DFT results

compound & space group & system & functional & remark & result \\
\hline
CuGdGe(11$\bar{2}$0) surface & P6$_{3}$/mmc & slab thickness = 6.3 Å & r²SCAN & - & density of states within about 0.2 eV of the Fermi energy 0.641 states/eV per atom; spin polarization near the Fermi level -2.29 %; largest on-site spin moment 7.222 Bohr magnetons \\
CoTa(110) surface & Cmcm & slab thickness = 8.5 Å & HSE06 & - & density of states within about 0.2 eV of the Fermi energy 0.645 states/eV per atom \\
In$_{3}$Ni$_{7}$(010) surface & C2/m & slab thickness = 7.6 Å & HSE06 & - & density of states within about 0.2 eV of the Fermi energy 0.508 states/eV per atom \\
RuTa & - & (010) surface slab, thickness ≈ 10 Å & mBEEF & - & density of states within about 0.2 eV of the Fermi energy 0.861 states/eV per atom \\
Al$_{2}$Cu$_{2}$Ca & P4/nmm & - & PBEsol & doubtful & density of states within about 0.2 eV of the Fermi energy 0.443 states/eV per atom \\
Zn$_{4}$Pd$_{5}$Ta(110) surface & P4/mmm & slab thickness = 8.0 Å & PBEsol & - & density of states within about 0.2 eV of the Fermi energy 0.519 states/eV per atom \\
Sn$_{2}$Co & - & (100) surface slab, approximately 13 Å thick, with Zr on the outermost Sn sites & HSE06 & - & density of states within about 0.2 eV of the Fermi energy 0.505 states/eV per atom \\
YAu & Cmcm & - & PBEsol & - & density of states within about 0.2 eV of the Fermi energy 0.699 states/eV per atom; Fermi-surface average of v$_{F}$ 3.797 10⁵ m/s \\